First-principles data

Crystal; System; Method; Remark; Result
amorphous oxide of Ga and Zn in the atomic ratio 2:1; "O atom (neighbours Ga at 1.86 Å (which has 4 O), Ga at 1.87 Å (4 O), Zn at 1.98 Å (4 O); 2.4 Å from the defect) at an O vacancy (charge +2; the missing O was bonded to 2 Ga and 1 Zn; nearest metals Zn at 1.7 Å, Ga at 2.2 Å, Ga at 2.6 Å, Ga at 3.1 Å and Zn at 3.1 Å)"; LAK on r²SCAN geometries; "such values missed their lab check; a learned potential made the glass; includes a lasting rearrangement of the glass"; "¹⁷O NMR quadrupolar coupling parameter C_Q 5.23 MHz; EFG asymmetry parameter η 0.61"
amorphous oxide of Ga and Zn in the atomic ratio 5:1; O atom (bonded to 3 Ga at 1.82 to 1.88 Å), defect-free, quenched sample 7; r²SCAN with semicore states; "such values missed their lab check; a learned potential made the glass"; ¹⁷O NMR quadrupolar coupling parameter C_Q 5.42 MHz
amorphous InGaZnO_x (In/Ga/Zn molar ratio 1/4/1); O atom (bonded to 1 In and 2 Ga at 1.82 to 2.14 Å), defect-free, quenched sample 6; r²SCAN with semicore states; "such values missed their lab check; a learned potential made the glass"; ¹⁷O NMR quadrupolar coupling parameter C_Q 6.12 MHz
amorphous oxide of In and Zn in the atomic ratio 1:2; "O atom (bonded to 2 In and 2 Zn; 3.85 Å from the defect) at interstitial H (charge -1; as H on metal; nearest metals Zn at 1.8 Å, In at 1.9 Å, In at 2.3 Å, Zn at 2.8 Å and Zn at 3.2 Å)"; DFT (r2SCAN); "such values missed their lab check; a learned potential made the glass; usually not the lowest form at this charge; includes a lasting rearrangement of the glass"; "¹⁷O NMR quadrupolar coupling parameter C_Q -2.53 MHz; EFG asymmetry parameter η 0.26"
amorphous InGaZnO_x (In/Ga/Zn molar ratio 2/3/1); "O atom (bonded to 2 In and 2 Ga; 2.69 Å from the defect) at interstitial H (charge -1; as H on metal; nearest metals Ga at 1.5 Å, Ga at 2.5 Å, Ga at 2.7 Å, In at 2.9 Å and In at 3.2 Å)"; LAK on r²SCAN geometries; "such values missed their lab check; a learned potential made the glass; usually not the lowest form at this charge"; ¹⁷O NMR quadrupolar coupling parameter C_Q 3.50 MHz
amorphous InGaZnO_x (In/Ga/Zn molar ratio 2/1/3); "O atom (bonded to 2 In and 1 Ga; 2.96 Å from the defect) at interstitial H (charge -1; as H on metal; nearest metals Zn at 1.7 Å, In at 1.9 Å, Zn at 2.9 Å, Zn at 3.4 Å and Ga at 3.5 Å)"; LAK on r²SCAN geometries; "such values missed their lab check; a learned potential made the glass; usually not the lowest form at this charge; includes a lasting rearrangement of the glass"; ¹⁷O NMR quadrupolar coupling parameter C_Q 4.15 MHz
amorphous In-Ga-Zn oxide (In:Ga:Zn = 3:1:2); "O atom (bonded to 2 In, 1 Ga and 1 Zn; 3.25 Å from the defect) at interstitial H (charge -1; as a hydroxyl; nearest metals Zn at 2.6 Å, In at 2.8 Å, Ga at 2.8 Å, In at 2.8 Å and Zn at 2.9 Å)"; DFT (r2SCAN); "such values missed their lab check; a learned potential made the glass; it may ionize in a larger cell; metals trap two of the electrons, and in HSE06 such forms are almost never as stable as charge +1"; "¹⁷O NMR quadrupolar coupling parameter C_Q 1.10 MHz; EFG asymmetry parameter η 0.74"
amorphous InGaZnO_x (In/Ga/Zn molar ratio 1/2/1); O atom (bonded to 1 In and 2 Ga at 1.80 to 2.35 Å), defect-free, quenched sample 5; LAK on r²SCAN geometries; "such values missed their lab check; a learned potential made the glass"; ¹⁷O NMR quadrupolar coupling parameter C_Q 5.37 MHz
amorphous InGaZnO_x (In/Ga/Zn molar ratio 1/3/6); "O atom (bonded to 2 Ga and 2 Zn; to 2 Ga and 1 Zn without the defect; 3.98 Å from the defect) at an O vacancy holding two H (charge +2; as one H on metal and a hydroxyl; the missing O was bonded to 2 Ga and 1 Zn; nearest metals Ga at 1.8 Å, Ga at 1.9 Å, Zn at 2.6 Å, Zn at 3.2 Å and Ga at 3.4 Å)"; DFT (r2SCAN); "such values missed their lab check; a learned potential made the glass"; "¹⁷O NMR quadrupolar coupling parameter C_Q 4.16 MHz; EFG asymmetry parameter η 0.53"
In2O3 in the amorphous state; "O atom (bonded to 4 In; 2.91 Å from the defect) at interstitial H (charge -1; as a hydroxyl; nearest metals In at 2.6 Å, In at 2.7 Å, In at 2.7 Å, In at 2.9 Å and In at 2.9 Å)"; LAK on r²SCAN geometries; "such values missed their lab check; a learned potential made the glass; metals trap two of the electrons, and in HSE06 such forms are almost never as stable as charge +1; includes a lasting rearrangement of the glass"; ¹⁷O NMR quadrupolar coupling parameter C_Q -3.00 MHz
amorphous oxide of Ga and Zn in the atomic ratio 1:2; "O atom (bonded to 4 Zn; 3.02 Å from the defect) at an O vacancy with one H 3.9 Å away (charge -1; as H on metal; the missing O was bonded to 4 Zn; the metals nearest to the vacant site are Zn at 1.6 Å, Zn at 1.8 Å, Zn at 1.9 Å, Zn at 2.1 Å and Zn at 2.9 Å)"; LAK on r²SCAN geometries; "such values missed their lab check; a learned potential made the glass; it may ionize in a larger cell; metals trap two of the electrons, and in HSE06 such forms are almost never as stable as charge +1; the sign means little, as η is near 1"; ¹⁷O NMR quadrupolar coupling parameter C_Q -2.40 MHz
amorphous InGaZnO_x (In/Ga/Zn molar ratio 3/2/1); "O atom (bonded to 1 In and 2 Ga; 3.91 Å from the defect) at interstitial H (charge -1; as a hydroxyl; nearest metals Ga at 2.4 Å, In at 2.7 Å, Ga at 2.8 Å, Ga at 3.0 Å and Ga at 3.0 Å)"; LAK on r²SCAN geometries; "such values missed their lab check; a learned potential made the glass; metals trap two of the electrons, and in HSE06 such forms are almost never as stable as charge +1"; ¹⁷O NMR quadrupolar coupling parameter C_Q 2.31 MHz
amorphous oxide of Ga and Zn in the atomic ratio 1:1; "O atom (bonded to 2 Ga and 1 Zn; 3.10 Å from the defect) at an O vacancy holding one H (charge +1; as H on metal; the missing O was bonded to 1 Ga and 2 Zn; nearest metals Ga at 1.7 Å, Zn at 2.0 Å, Zn at 2.2 Å, Zn at 2.9 Å and Zn at 3.8 Å)"; LAK on r²SCAN geometries; "such values missed their lab check; a learned potential made the glass"; ¹⁷O NMR quadrupolar coupling parameter C_Q 4.42 MHz
amorphous InGaZnO_x (In/Ga/Zn molar ratio 5/1/6); "O atom (bonded to 1 In and 2 Zn; 3.83 Å from the defect) at an O vacancy (charge 0; the missing O was bonded to 1 In and 3 Zn; nearest metals In at 1.8 Å, Zn at 1.9 Å, Zn at 2.1 Å, Zn at 2.7 Å and Zn at 3.7 Å)"; HSE06 on r²SCAN geometries; "such values missed their lab check; a learned potential made the glass"; ¹⁷O NMR quadrupolar coupling parameter C_Q 4.22 MHz
amorphous oxide of Ga and Zn in the atomic ratio 1:5; "O atom (bonded to 1 Ga and 3 Zn; 3.18 Å from the defect) at an O vacancy holding two H (charge +2; as one H on metal and a hydroxyl; the missing O was bonded to 2 Ga and 1 Zn; nearest metals Ga at 1.7 Å, Zn at 2.0 Å, Ga at 2.9 Å, Zn at 3.0 Å and Ga at 3.3 Å)"; LAK on r²SCAN geometries; "such values missed their lab check; a learned potential made the glass"; ¹⁷O NMR quadrupolar coupling parameter C_Q 1.54 MHz
amorphous InGaZnO_x (In/Ga/Zn molar ratio 3/1/1); "O atom (bonded to 3 In and 1 Zn; 3.64 Å from the defect) at an O vacancy with one H 2.1 Å away (charge -1; as H on metal; the missing O was bonded to 1 In and 3 Zn; the metals nearest to the vacant site are Zn at 1.6 Å, Zn at 1.9 Å, In at 2.0 Å, Zn at 2.7 Å and Zn at 3.3 Å)"; HSE06 on r²SCAN geometries; "such values missed their lab check; a learned potential made the glass; it may ionize in a larger cell; metals trap two of the electrons, and in HSE06 such forms are almost never as stable as charge +1"; ¹⁷O NMR quadrupolar coupling parameter C_Q 2.39 MHz
amorphous oxide of In and Ga in the atomic ratio 1:5; "O atom (bonded to 3 Ga; 3.00 Å from the defect) at interstitial H (charge +1; as a hydroxyl; nearest metals Ga at 2.4 Å, Ga at 2.5 Å, Ga at 2.6 Å, Ga at 3.0 Å and Ga at 3.4 Å)"; DFT (r2SCAN); "such values missed their lab check; a learned potential made the glass"; "¹⁷O NMR quadrupolar coupling parameter C_Q 4.10 MHz; EFG asymmetry parameter η 0.63"
amorphous In-Ga oxide (In:Ga = 1:2); O atom (bonded to 1 In and 2 Ga at 1.83 to 2.08 Å), defect-free, quenched sample 6; LAK on r²SCAN geometries; "such values missed their lab check; a learned potential made the glass"; ¹⁷O NMR quadrupolar coupling parameter C_Q 5.29 MHz
amorphous oxide of In and Zn in the atomic ratio 2:1; O atom (bonded to 2 In and 2 Zn at 2.01 to 2.28 Å), defect-free, quenched sample 6; r²SCAN with semicore states; "such values missed their lab check; a learned potential made the glass"; ¹⁷O NMR quadrupolar coupling parameter C_Q 1.84 MHz
Ga2O3 in the amorphous state; "O atom (bonded to 3 Ga; 2.91 Å from the defect) (the lower in coupling of 2 such) at interstitial H (charge -1; as H on metal; nearest metals Ga at 1.5 Å, Ga at 2.5 Å, Ga at 2.8 Å, Ga at 3.2 Å and Ga at 3.4 Å)"; DFT (r2SCAN); "such values missed their lab check; a learned potential made the glass; usually not the lowest form at this charge"; "¹⁷O NMR quadrupolar coupling parameter C_Q 5.24 MHz; EFG asymmetry parameter η 0.32"
amorphous InGaZnO_x (In/Ga/Zn molar ratio 2/1/1); "O atom (bonded to 1 In and 2 Ga; 2.61 Å from the defect) at an O vacancy (charge 0; the missing O was bonded to 1 In and 2 Ga; nearest metals In at 1.6 Å, Ga at 1.7 Å, Ga at 2.2 Å, Zn at 3.4 Å and Zn at 3.5 Å)"; DFT (r2SCAN); "such values missed their lab check; a learned potential made the glass"; "¹⁷O NMR quadrupolar coupling parameter C_Q 4.97 MHz; EFG asymmetry parameter η 0.51"
amorphous oxide of In and Zn in the atomic ratio 1:5; "O atom (bonded to 1 In and 3 Zn; 3.62 Å from the defect) at an O vacancy (charge 0; the missing O was bonded to 4 Zn; nearest metals Zn at 1.6 Å, Zn at 1.8 Å, Zn at 1.8 Å, Zn at 2.2 Å and Zn at 2.7 Å)"; HSE06 on r²SCAN geometries; "such values missed their lab check; a learned potential made the glass; it may ionize in a larger cell"; ¹⁷O NMR quadrupolar coupling parameter C_Q 2.68 MHz
amorphous oxide of In and Zn in the atomic ratio 5:1; "O atom (bonded to 4 In; 2.44 Å from the defect) at an O vacancy holding two H (charge 0; as two H on metals; the missing O was bonded to 3 In; nearest metals In at 2.0 Å, In at 2.3 Å, In at 2.5 Å, Zn at 2.9 Å and In at 3.4 Å)"; LAK on r²SCAN geometries; "such values missed their lab check; a learned potential made the glass"; ¹⁷O NMR quadrupolar coupling parameter C_Q -1.77 MHz
amorphous InGaZnO_x (In/Ga/Zn molar ratio 1/3/2); "O atom (bonded to 2 Ga and 1 Zn; 3.81 Å from the defect) at interstitial H (charge -1; as a hydroxyl; nearest metals Zn at 2.6 Å, Zn at 2.7 Å, Ga at 2.7 Å, In at 2.8 Å and Ga at 2.9 Å)"; LAK on r²SCAN geometries; "such values missed their lab check; a learned potential made the glass; metals trap two of the electrons, and in HSE06 such forms are almost never as stable as charge +1; the sign means little, as η is near 1"; ¹⁷O NMR quadrupolar coupling parameter C_Q 4.98 MHz